{"formula": "CaO6SiTe", "sg": "P312", "xc": "HSE06", "calculated smallest direct band-gap energy E_g,dir [eV]": 5.91, "calculated electronic band gap E_g with SOC included [eV]": 5.64, "ρ [g/cc]": 4.55, "decomposition energy (negative if stable) [meV per atom]": 14}
{"formula": "Mn3Ta", "sg": "P3m1", "case": "(10-10) facet", "xc": "r2SCAN", "surface energy per unit area [J m⁻²]": 2.3}
{"formula": "K2Mn3Br8", "sg": "R-3m", "xc": "r²SCAN+U+rVV10", "ΔH_f [eV per atom]": -1.5}
{"formula": "BaCoO5Y2", "sg": "Pnma", "xc": "r²SCAN+U", "ΔH_f [eV per atom]": -3.1}
{"formula": "Fe7Ni5", "sg": "P4/mmm", "xc": "r2SCAN", "ΔH_f [eV per atom]": -0.1}
{"formula": "BiCaTl2", "sg": "P4/mmm", "xc": "r²SCAN+rVV10", "net magnetization [μB/atom]": 0.0}
{"formula": "Cr4Se8Sn", "sg": "F-43m", "xc": "HSE06", "calculated bandgap [eV]": 0.0}
{"formula": "HfNb5", "sg": "Cmmm", "xc": "r²SCAN, with independent particles", "film extinction coefficient at 193 nm": 2.73, "Re(ñ) of the film at 193 nm": 0.94}
{"formula": "Cl4MgTl2", "sg": "I4/mmm", "xc": "r2SCAN", "net magnetization [μB/atom]": 0.0}
{"formula": "Mg3Se4Zn", "sg": "Pmn2_1", "case": "temperature: 300", "xc": "r2SCAN", "r2SCAN BTE lattice thermal conductivity along c at 300 K [W m⁻¹ K⁻¹]": 12.66}
{"formula": "CdSr4Tl3", "sg": "I4/mmm", "case": "(116) facet", "xc": "PBEsol", "surface energy per unit area [J m⁻²]": 0.7}
{"formula": "Ga2Se5", "sg": "I4/m", "xc": "HSE06, on the structure from r²SCAN+rVV10, of the electrons alone, at long wavelengths", "HSE06-calculated refractive-index anisotropy Δn": 0.608, "n (HSE06)": 3.066}
{"formula": "Sr3FeMoO7", "sg": "I4mm", "xc": "r²SCAN+U", "K_0 [GPa]": 129}
{"formula": "BrGeI", "sg": "P3m1", "xc": "r²SCAN, without spin-orbit coupling", "conduction-band effective mass [mₑ]": 0.39}
{"formula": "Gd2MgO6Pt", "sg": "P2_1/c", "case": "element: O", "xc": "harmonic phonons (r²SCAN, with PBEsol's Born charges)", "softest optical mode frequency at the Γ point (r2SCAN, negative for an unstable mode) [cm^-1]": 77, "frequency of the top phonon branch at Γ at the r2SCAN level, ignoring LO-TO splitting [cm^-1]": 660, "softest cell-doubling zone-boundary phonon in r2SCAN (imaginary frequencies given as negative) [cm^-1]": 56, "frequency of the leading phonon instability in r²SCAN (negative, 0 if no mode is unstable) [cm^-1]": 0, "highest phonon frequency calculated with r2SCAN [cm^-1]": 673, "centre of gravity of the r²SCAN vibrational density of states [cm^-1]": 342}
{"formula": "GeO6Si2", "sg": "C2", "case": "temperature: 300", "xc": "Boltzmann equation in the hybrid HSE06", "orientationally averaged κ_ph at T = 300 K from the BTE with HSE06 force constants [W m⁻¹ K⁻¹]": 4.98, "LTC in the most thermally resistive direction at 300 K from the phonon Boltzmann equation at the HSE06 level [W m⁻¹ K⁻¹]": 3.66, "ratio of κ_L along the most conductive direction to that along the least conductive at 300 K (Boltzmann transport, HSE06)": 1.86, "average phonon broadening relative to mode frequency at 300 K from the BTE with the HSE06 hybrid functional [%]": 2.14, "coherence fraction κ_C/κ_L at 300 K (HSE06, BTE) [%]": 5.83}
{"formula": "BaSn3Zn", "sg": "I4mm", "xc": "r2SCAN", "V/N [Å^3/atom]": 29}
{"formula": "Ge3PbTe4", "sg": "R3m", "xc": "Boltzmann equation in r²SCAN+rVV10", "relative coherence contribution to the lattice thermal conductivity at 300 K (BTE, r2SCAN) [%]": 9.51, "lattice thermal conductivity anisotropy κ_max/κ_min at 300 K (dispersion-corrected r2SCAN)": 1.14, "lattice thermal conductivity along the least conductive direction at 300 K (dispersion-corrected r2SCAN) [W m⁻¹ K⁻¹]": 1.40, "mean relative phonon linewidth at 300 K (dispersion-corrected r2SCAN) [%]": 2.7, "mean κ_lat at T = 300 K obtained by solving the phonon Boltzmann equation with r2SCAN force constants [W m⁻¹ K⁻¹]": 1.53}
{"formula": "Cd9La11Ru4", "sg": "Cmmm", "xc": "r2SCAN", "hyperbolic window width ΔE [eV]": 0.00, "CIELAB chroma": 4, "color coordinate L*": 80, "a* value": -1, "b* component in CIE L*a*b* color space": 4, "lowest of the three principal plasma energies [eV]": 1.69}
{"formula": "SnSi3Te4", "sg": "R3m", "xc": "r²SCAN+rVV10", "shear modulus [GPa]": 27, "E [GPa]": 64}
{"formula": "CdCu2S4Si", "sg": "I-42m", "xc": "r2SCAN", "remark": "without LO-TO splitting", "highest Γ-point phonon frequency [cm^-1]": 507}
{"formula": "Nd6O12Ru", "sg": "R-3", "xc": "r2SCAN", "ρ [g/cc]": 6.70, "decomposition energy (negative if stable) [meV per atom]": 34}
{"formula": "Sr2GeO4 (strontium orthogermanate)", "sg": "P-3m1", "xc": "HSE06", "aa component of the lattice thermal conductivity tensor at 300 K (phonon Boltzmann equation, DFT-HSE06) [W m⁻¹ K⁻¹]": 1.39, "lattice thermal conductivity along the b axis at 300 K from the Boltzmann transport equation with HSE06 [W m⁻¹ K⁻¹]": 1.39, "BTE-predicted c-direction phonon thermal conductivity κ_ph at 300 K in HSE06 [W m⁻¹ K⁻¹]": 3.02, "phonon mean free path at which the normalized cumulative κ_L reaches 0.5 (BTE with HSE06, T = 300 K) [nm]": 4.5, "mean phonon thermal conductivity κ_ph at 300 K for isotopically pure material (Boltzmann transport, HSE06) [W m⁻¹ K⁻¹]": 1.95, "HSE06-BTE ratio of four-phonon to total scattering for heat-conducting modes at T = 300 K [%]": 14.5}
{"formula": "M-type lutetium tantalate", "sg": "C2/c", "case": "temperature: 300, mass of: Ta, mass: 92.9", "xc": "Boltzmann equation in r²SCAN, with Ta's mass set to 92.9", "κ_l,avg (300 K, BTE, r2SCAN, mass of one element modified) [W m⁻¹ K⁻¹]": 5.74, "lattice thermal conductivity along the most conductive direction at 300 K (BTE, r2SCAN, atomic mass of one element changed) [W m⁻¹ K⁻¹]": 6.49, "lowest directional κ_L at 300 K (r2SCAN, phonon BTE, mass of one element altered) [W m⁻¹ K⁻¹]": 4.53, "κ_lat anisotropy ratio (max/min) at 300 K from the r2SCAN phonon BTE with mass substitution on a single element": 1.43, "mean phonon thermal conductivity of the isotopically pure crystal at 300 K from the Boltzmann transport equation in r2SCAN, with the mass of one element altered [W m⁻¹ K⁻¹]": 5.74, "mean relative phonon linewidth at 300 K (BTE, r2SCAN, one element's mass changed) [%]": 2.20}